Q: What does hybrid DFT (HSE06) give for the (010) surface plane of triclinic FeC6H2O4N2·2H2O [P-1] (terminated by H over O, H and O, from the bulk band edges)?
A: The ionization potential is 5.46 eV.